Q: What does r²SCAN give for the complex formed by nitrogen at the oxygen position and boron at the silicon position in alpha-quartz silicon dioxide in P3221 (charge +1, C1 symmetry, local vibrational mode: the highest of 3) (remark: its lab check passed, but had no case like this)?
A: The ¹¹B→¹⁰B isotope shift of the harmonic frequency for the defect's B atom is 47.5 cm^-1.

Task: estimate the r²SCAN result for nitrogen at the oxygen position in monoclinic zirconium oxide (charge +4, at a 3-fold site of O, C1 symmetry, local vibrational mode: the highest of 2) (remark: its lab check passed, but had no case like this).
Answer: isotopic shift in harmonic frequency on replacing the defect's ¹⁴N with ¹⁵N -22.7 cm^-1